Simulation summary

amorphous InGaZnO4 bearing 6.9 OH groups per square nanometer, surface O atom (bonded to H and Zn, and to Si of the adsorbate; donating an H bond to O; 0.1 Å above the adsorbate-free surface's top heavy atom) beside reacted SiH2I2 (split into SiH2 (on O), I (on Zn) and I (on In)), coverage = 0.86/nm2
functional: r2SCAN+rVV10
remark: one small patch, and a learned potential made the glass; the surface is metastable, as it has a lower form; other products may be lower
oxygen–hydrogen bond length: 1.03 Å
oxygen–zinc bond length: 2.01 Å
d(O–Si_ads): 1.68 Å
H···O distance of the donated hydrogen bond: 1.54 Å

TiN (100), bare, reaction Mo(cht)(CO)3 → MoC10H8O3* (in which its C bonds to the surface's N; Mo(cht)(CO)3 = tricarbonyl(cycloheptatriene)molybdenum), slab cell with a surface area of 1.16 nm²
functional: RPBE//r2SCAN+rVV10
remark: r2SCAN+rVV10 missed its lab check on barriers; the adsorbed molecule has a nearly broken bond
E_TS − E_IS, with the adsorbed state as initial state (IS): 0.85 eV

a 2-atom Al cluster on Ru(0001), lowest form found, unreacted with the surface
functional: PBEsol
remark: the same calculation in r2SCAN+rVV10 missed its lab check
E_b/n relative to isolated adatoms (positive = attractive): 0.00 eV
detachment energy of one atom to an isolated adatom: 0.01 eV
excess energy per atom relative to the bulk metal: -0.70 eV
mean adsorption energy per atom relative to free atoms (positive = exothermic): 4.50 eV

amorphous Hf2Si2O5N2 network, reaction Si-N + H2O → Si-OH + H-N of one molecule with one Si-N bond, at one 1.78 Å bond picked for a low transition state and for a low product, with the attacked Si bonded to 3 O and 1 N, and the leaving N to 3 Si at angles of 116° and 120° to the bond
functional: transition-state theory on r2SCAN+rVV10
remark: not checked against measurements; a learned potential made the glass; the search is unsure in glasses with a metal; rough, as the saddle's unstable mode wasn't resolved; no tunnelling or back reaction
log10(k/s⁻¹) at 400 °C, with the molecule already next to the bond: 12.0
log10 of the reaction rate per bond in s⁻¹ at 400 °C, in equilibrium with the gas at 1 bar: 6.3
log10(k/s⁻¹) at 900 °C, with the molecule already next to the bond: 12.4
log10 of the reaction rate per bond in s⁻¹ at 900 °C, in equilibrium with the gas at 1 bar: 5.5